With DFT-HSE06, we obtain for a sheet of Zr3TiSe8 (remark: doubtful: it includes the strain energy of another functional's geometry) a mixing enthalpy ΔH_mix with respect to TiSe2 and ZrSe2 in the same 2D structure of 16.35 meV atom⁻¹.